Computed values

hybrid DFT (HSE06) predicts that the calcium molybdenum nitride CaMoN₂ in P6₃/mmc, hexagonal has a calculated minimum vertical gap between the valence and conduction bands of 1.72 eV.
DFT (r2SCAN) gives NaCdBi in F-43m a V/N of 28.9 Å3/atom.